DFT results

| Crystal | Symmetry | Case | Method | Remark | ΔE_f [eV] |
|---|---|---|---|---|---|
| tetragonal GaRh2LaGe | I4mm, No. 107 | neutral Ge_Rh, 25-atom cell, from the pure elements | PET-OMat-S (machine-learned potential) | - | 1.59 |
| rhombohedral AlCrF6 | R-3, No. 148 | neutral V_Al, 32-atom cell, from the pure elements | N12 | doubtful: it includes the strain energy of another functional's geometry | 11.58 |
| Sc3In3Ga2N8 | C2/m | neutral In vacancy (site 2 of 2), 48-atom cell, from the pure elements | OFR2 | doubtful: it includes the strain energy of another functional's geometry | 4.00 |
| HfWSi | Pnma | neutral Si vacancy, 24-atom cell, from the pure elements | rev-vdW-DF2 | doubtful: it includes the strain energy of another functional's geometry | 3.70 |
| monoclinic ordered In0.5Ga0.125Al0.375P | Cm, No. 8 | neutral V_In (site 3 of 3), 32-atom cell, from the pure elements | AM05 | doubtful: it includes the strain energy of another functional's geometry | 3.21 |
| Heusler InCu2Ce | - | neutral V_In, 32-atom cell, from the pure elements | BEEF-vdW | doubtful: it includes the strain energy of another functional's geometry | 2.52 |
| tetragonal Co2VMg | P4/mmm, No. 123 | neutral v_V, 32-atom cell, from the pure elements | GGA-PBEsol | - | 2.62 |
| orthorhombic phosphorus(V) bromide | Pbcm, No. 57 | neutral V_Br (site 1 of 4), 48-atom cell, Br-rich | DFT-LDA | doubtful: it includes the strain energy of another functional's geometry | 2.09 |